Simulation summary

r2SCAN ΔSCF on r2SCAN+rVV10 geometries run on bare Mo(110), C atom (bonded to 2 H, N and C; one of 3 alike) of intact adsorbed NEt3, coverage 0.89 per nm² (remark: not checked against measurements) finished: core-level C 1s binding-energy shift (relative to C bonded to 2 H, N and C in gaseous NEt3, after adding the adsorbate-free surface's work function) = -0.58 eV, initial-state part of the C 1s shift (relative to C bonded to 2 H, N and C in gaseous NEt3, after adding the adsorbate-free surface's work function) = 2.00 eV, final-state (screening) part of the C 1s shift (relative to C bonded to 2 H, N and C in gaseous NEt3, after adding the adsorbate-free surface's work function) = -2.58 eV
r2SCAN ΔSCF on r2SCAN+rVV10 geometries run on Ru(0001)-(2×2) with 0.25 ML of O in hcp sites, C atom (bonded to 3 H and Si; C-Si 1.87 Å) of intact adsorbed SiMe3(NMe2), θ = 0.99 nm⁻² (remark: not checked against measurements) finished: core-level C 1s binding-energy shift (relative to C bonded to 3 H and Si in gaseous SiMe3(NMe2), after adding the adsorbate-free surface's work function) = -0.71 eV, initial-state part of the C 1s shift (relative to C bonded to 3 H and Si in gaseous SiMe3(NMe2), after adding the adsorbate-free surface's work function) = 1.79 eV, final-state (screening) part of the C 1s shift (relative to C bonded to 3 H and Si in gaseous SiMe3(NMe2), after adding the adsorbate-free surface's work function) = -2.50 eV
r2SCAN ΔSCF on r2SCAN+rVV10 geometries run on OH-terminated amorphous SiO2 (4.1 OH nm⁻²), C atom (in C4H13N2Si; bonded to 3 H and N; one of 4 alike) of the adsorbed product of the step O-H* + SiH(NMe2)3 → O-SiH(NMe2)2* + HNMe2, θ = 0.69 nm⁻² (remark: not checked against measurements; one small patch, and a learned potential made the glass; the surface is metastable, as it has a lower form; the product may have lower forms) finished: core-level C 1s binding-energy shift (relative to C bonded to 3 H and N in gaseous SiH(NMe2)3) = 0.19 eV, initial-state part of the C 1s shift (relative to C bonded to 3 H and N in gaseous SiH(NMe2)3) = 0.68 eV, final-state (screening) part of the C 1s shift (relative to C bonded to 3 H and N in gaseous SiH(NMe2)3) = -0.49 eV
r2SCAN ΔSCF on r2SCAN+rVV10 geometries run on bare NiAl(110) surface, C atom (bonded to 3 H and C) of intact adsorbed EtOH, θ = 1.08 nm⁻² (remark: not checked against measurements; the hole is probably overscreened in this small cell) finished: core-level C 1s binding-energy shift (relative to C bonded to 3 H and C in gaseous EtOH, after adding the adsorbate-free surface's work function) = -0.30 eV, final-state (screening) part of the C 1s shift (relative to C bonded to 3 H and C in gaseous EtOH, after adding the adsorbate-free surface's work function) = -1.83 eV
RPBE ΔSCF on r2SCAN+rVV10 geometries run on bare RuAl(110) surface, C atom (bonded to H and 2 C, and to Ru of the surface; one of 2 alike) of intact adsorbed Pt(MeCp)Me3, θ = 1.00 nm⁻² (remark: not checked against measurements; partly dissociated, with a bond stretched by over 18%; at best metastable, as a reacted form is lower) finished: core-level C 1s binding-energy shift (relative to C bonded to H, 2 C and Pt in gaseous Pt(MeCp)Me3, 1.41, 1.43 and 2.33 Å from its heavy neighbours, after adding the adsorbate-free surface's work function) = -1.79 eV
PBEsol ΔSCF on r2SCAN+rVV10 geometries run on amorphous HfO2 with 6.7 OH per nm², C atom (in C3H7Cl2Si; bonded to 2 H and 2 C) of reacted Si(nPr)Cl3 (split into C3H7Cl2Si (on O) and Cl (on Hf)), coverage 0.84 per nm² (remark: not checked against measurements; one small patch, and a learned potential made the glass; other products may be lower) finished: core-level C 1s binding-energy shift (relative to C bonded to 2 H and 2 C in gaseous Si(nPr)Cl3) = -1.49 eV
PBEsol ΔSCF on r2SCAN+rVV10 geometries run on 2×1-reconstructed Si(100) slab with both atoms of every dimer singly H-terminated, C atom (in CO; bonded to O, and to 2 Si of the surface) of reacted CO (inserted into a surface Si-Si bond), θ = 0.85 nm⁻² (remark: not checked against measurements; other products may be lower; less sure, as electrons probably drifted into a level that the hole pulls down) finished: core-level C 1s binding-energy shift (relative to C bonded to O in gaseous CO) = -6.12 eV
PBEsol ΔSCF on r2SCAN+rVV10 geometries run on Al2O3(0001) (α phase, clean surface), C atom (bonded to 3 H and Al, and to Al of the surface; one of 2 alike) of intact adsorbed AlMe2Cl, θ = 0.73 nm⁻² (remark: not checked against measurements) finished: core-level C 1s binding-energy shift (relative to C bonded to 3 H and Al in gaseous AlMe2Cl) = -0.40 eV
PBEsol ΔSCF on r2SCAN+rVV10 geometries run on Ir(111) surface with a 1/4 ML (2×2) oxygen overlayer in fcc hollow sites, C atom (bonded to H, C and N, and to Ir of the surface) of intact adsorbed pyrrole, θ = 0.98 nm⁻² (remark: not checked against measurements; a bond of the surface opens) finished: core-level C 1s binding-energy shift (relative to C bonded to H, N and C in gaseous pyrrole, after adding the adsorbate-free surface's work function) = 0.10 eV
HSE06 ΔSCF on r2SCAN geometries run on ordered Hf0.5Zr0.5O2 (space group Pc), (C(O) + V(O)) complex, polar orthorhombic phase, Hf and Zr in alternate (001) planes, charge -2, on the O site with 2 Hf at 2.13 to 2.25 Å and 2 Zr at 2.13 to 2.26 Å and the O site with 2 Hf at 2.12 to 2.24 Å and 2 Zr at 2.15 to 2.26 Å, atom: C with 2 Zr at 2.09 to 2.10 Å, 2 Hf at 2.12 to 2.19 Å and 2 O at 2.65 to 2.70 Å, part of the defect (remark: such values missed their lab check) finished: core-level C 1s binding-energy shift (relative to C on O's site at charge -2) = 0.10 eV